Calculated properties

With Boltzmann equation in PET-OMat, on a structure that the potential relaxed and DFT didn't, we obtain for orthorhombic Fe₄As₂O₉ (Pbam) (temperature: 300) a κ-weighted median phonon MFP (MLIP, BTE, 300 K) of 28.4 nm and a κ_ph(300 K) along a from Boltzmann transport with a machine-learned force field of 3.93 W/(m·K). Calculations on tetragonal Pd₂Cu₂O₃ (I4₁/amd) (temperature: 300) with Boltzmann equation in PET-MAD, on a structure that the potential relaxed and DFT didn't yield a κ-weighted median phonon MFP (MLIP, BTE, 300 K) of 36.6 nm, a κ_ph(300 K) along a from Boltzmann transport with a machine-learned force field of 14.78 W/(m·K), a MLIP-BTE κ_l ∥ b at room temperature of 14.78 W/(m·K) and a c-axis lattice thermal conductivity at room temperature from the Boltzmann transport equation with a machine-learned potential of 10.55 W/(m·K). Calculations on trigonal RhLaTeO₆ (P312) (temperature: 300) with Boltzmann equation in PET-MAD, on a structure that the potential relaxed and DFT didn't yield a κ-weighted median phonon MFP (MLIP, BTE, 300 K) of 24.7 nm, a κ_ph(300 K) along a from Boltzmann transport with a machine-learned force field of 6.71 W/(m·K), a MLIP-BTE κ_l ∥ b at room temperature of 6.71 W/(m·K) and a c-axis lattice thermal conductivity at room temperature from the Boltzmann transport equation with a machine-learned potential of 4.93 W/(m·K).